Task: estimate the DFT (r2SCAN) result for TiNb2Sn in P42/mmc.
Answer: volume magnetization μ0M 0.20 T and DOS spin polarization at EF 12 %

Task: estimate the r2SCAN+U shifted to the HSE06 gap result for Co2(OH)3Br (cobalt hydroxybromide) in C2/m.
Answer: refractive index at 589 nm at 49° to the c axis 1.80, b-axis refractive index at 589 nm 1.80 and index of refraction at 21° to the a-axis for a wavelength of 589 nm 1.83

Q: What does r2SCAN+rVV10 give for C11H18Cl3N2NbO2 in P-1?
A: The average net Bader charge per N atom is -0.74 e, the average net Bader charge per H atom is 0.07 e, the average net Bader charge per Nb atom is 2.36 e, the average net Bader charge per C atom is 0.20 e, the average net Bader charge per O atom is -1.14 e and the average net Bader charge per Cl atom is -0.64 e.

Task: estimate the r2SCAN+U+rVV10 result for LiMnInI4 in P21/m.
Answer: magnitude of the Mn spin magnetic moment with spin-orbit coupling 4.50 μB

Task: estimate the DFT (r2SCAN) result for Sr2ZnSi2O7 in P-421m.
Answer: E_f -3.0 eV per atom

Task: estimate the DFT (r2SCAN) result for V3W3B8 in Pmm2.
Answer: compression modulus 320 GPa

Task: estimate the DFT (r2SCAN) result for Y4TeSeS2 in P2/m.
Answer: interband contribution to ε2 at 3 eV 3.2 and interband contribution to ε2 at 5 eV 7.0

Q: What does DFT (r2SCAN) give for BaCu5In2 in Immm?
A: The average net Bader charge per Ba atom is 1.21 e, the average net Bader charge per Cu atom is -0.27 e and the average net Bader charge per In atom is 0.08 e.

Q: What does r2SCAN+rVV10 give for La2Se2S in Cmc21?
A: The S 3p-band center vs. VBM (occupied states) is -2.07 eV.

Task: estimate the DFT (r2SCAN) result for BaTa4O6 in P4/mmm.
Answer: optical dielectric constant (real part, 633 nm) 7.3 and ε″(633 nm) 9.3

Q: What does hybrid DFT (HSE06) give for RbAuBrCl2 in C2/m?
A: The theoretical bandgap energy is 1.1 eV.

Q: What does DFT (r2SCAN) give for ScIr2SiB in I4mm?
A: The modulus of rigidity is 121 GPa, the Young's modulus is 307 GPa, the Poisson's ratio (μ) is 0.27, the mass per unit volume is 11.3 g/cm³, the inverse volume compressibility is 219 GPa and the A^U is 0.31.

Q: What does DFT (r2SCAN) give for CaMg3Ag in Cmmm?
A: The worst-axis ρ0λ is 17.9 ×10⁻¹⁶ Ω m².

Task: estimate the r2SCAN with spin–orbit coupling result for KAgZn2Cl6 in C2/c.
Answer: valence-band spin splitting Δv 0.00 meV, k-linear spin-splitting coefficient of the valence band 0.00 eV Å, magnitude of the conduction-band spin splitting 0.00 meV and spin-splitting strength α in the conduction band 0.00 eV Å

Task: estimate the r2SCAN+rVV10 shifted to the HSE06 gap result for MnP2S8 in P-1.
Answer: refractive index in the long-wavelength limit 2.94, high-frequency dielectric constant 8.67, refractive index at 589 nm 3.05, static electronic birefringence 0.590, optical anisotropy Δn (589 nm) 0.981 and photon energy hν at the 1 per micron onset of direct absorption 1.05 eV

Task: estimate the DFT (r2SCAN) result for Sc4Hf2C3S3 in C2/c.
Answer: Sc 3d orbital occupancy per atom 1.8, centroid of the occupied Sc 3d PDOS (EF = 0) -3.36 eV, Hf 5d orbital occupancy per atom 2.8, C 2p orbital occupancy per atom 3.5, centroid of the occupied C 2p PDOS (EF = 0) -2.81 eV and S 3p orbital occupancy per atom 4.7